Crystal; Symmetry; Case; experiment; Method; Remark; Result
Zn5SeS4; I-4m2; Se on Zn's site, site 4e at 0 0 0.2; -; r2SCAN with HSE06 band edges; -; "(1-/2-) CTL above the VBM 2.28 eV; (1-/2-) CTL below the CBM 0.77 eV"
AlN; -; C–H defect pair (C_{N}–H_{i}); -; PBE0; C_N–H_i(+4) may not be converged; (4+/1+) CTL above the VBM 0.54 eV
h-BN; P63/mmc; S on N's site; BN (cubic, F-43m): defect level below the conduction band = 0.32 eV (single crystal, for S, donor, activation energy); HSE06; -; "(1+/0) CTL above the VBM 3.98 eV; (1+/0) CTL below the CBM 1.54 eV; (0/1-) CTL above the VBM 4.40 eV; (0/1-) CTL below the CBM 1.12 eV"
GaAl4P5; Imm2, orthorhombic; Ga vacancy defect; -; r2SCAN with HSE06 band edges; further charges may be stable; "(3+/1+) CTL above the VBM 0.78 eV; (3+/1+) CTL below the CBM 1.49 eV; (1+/1-) CTL above the VBM 1.10 eV; (1+/1-) CTL below the CBM 1.17 eV; (2-/3-) CTL above the VBM 1.88 eV; (2-/3-) CTL below the CBM 0.39 eV"
Pb2Ti3O8; C2/m, monoclinic; substitutional Tl impurity at the Pb site; -; HSE06; -; "(1+/1-) CTL above the VBM 0.91 eV; (1+/1-) CTL below the CBM 1.91 eV"
Sc6WO12; R-3, rhombohedral; antisite W on the Sc sublattice; -; HSE06; -; "(3+/2+) CTL above the VBM 3.27 eV; (3+/2+) CTL below the CBM 1.39 eV; (2+/1+) CTL above the VBM 3.53 eV; (2+/1+) CTL below the CBM 1.13 eV; (1+/0) CTL above the VBM 3.66 eV; (1+/0) CTL below the CBM 1.00 eV"
VO(PO4); P4/n, tetragonal; substitutional S impurity at the O site, Wyckoff position 2c at (0.25, 0.25, 0.75); -; DD-RSH-CAM; -; "(1+/0) CTL above the VBM 2.69 eV; (1+/0) CTL below the CBM 2.06 eV"
K3ErSi3O8(OH)2; Pnma; O vacancy, site 8d at 0.13 0.02 0.91; -; HSE06; "further charges may be stable; 4f levels left out"; "(2+/0) CTL above the VBM 3.07 eV; (2+/0) CTL below the CBM 3.47 eV"